DFT results

formula; system; functional; remark; energy relative to AbA BaB stacking at 2 V/nm [meV per unit cell]
H-type MoS2/WS2 heterobilayer with AbA/CbC stacking (bottom/top); first letter is the lowest site, anion sites in capitals, strained into a common cell, applied E_⊥ = D/ε_0, positive toward the top layer, atoms fixed; rev-vdW-DF2; not checked against measurements; 17.85